When the gas-phase protolysis Ni(CH2CHCH2)Cp + CH3SH → Ni(CH2CHCH2)(CH3S) + CpH is calculated with ωB97X-D3(BJ), the Ni-C distance (reacting bond in the first reactant) is 2.08 Å, the Ni-C Mayer bond order (reacting bond in the first reactant) is 1.74, the Hirshfeld charge on the Ni in the first reactant is 0.10 e, the H-S distance (reacting bond in the second reactant) is 1.34 Å and the H-S Mayer bond order (reacting bond in the second reactant) is 0.98.